Simulation summary

When AB-type thermal Ru ALD on Ru(10-11) (A = Ru(EtPh)(chd), B = N2H4) (doses: 10 Pa for 2 s then 100 Pa for 10 s, with 5 s purges, PhEt: ethylbenzene, chd: 1,3-cyclohexadiene) is calculated with a mean-field microkinetic model on rev-vdW-DF2 (worse than guessing on published processes) (remark: this model missed its lab check; the model has no sink for the precursor's carbon, so any that stays limits growth; self-limited growth), the net Ru growth per cycle at 400 °C is 1.6 atoms/nm².